Compound, Case, Method, Remark, IR intensity per cell with the field normal to the surface [km/mol]
α-cristobalite SiO2(101) with 4.9 single silanols per nm², "band of the bend of OH bonded to Hf and Si (one mode per cell) at the reacting site before the step O-HfI3* + H2S → O-HfI2(SH)* + HI (earlier: HfI4 binds at O-H and loses I as HI), 1.6 nm² cell", r²SCAN+rVV10, not checked against measurements, 100